First-principles data

| compound | symmetry | functional | average volume per atom [Å³ per atom] |
|---|---|---|---|
| Pd12Ag6Se | R-3 | DFT-r2SCAN | 15.7 |
| In2MgNaBr5 | Cmc21, No. 36 | r2SCAN+rVV10 | 30.2 |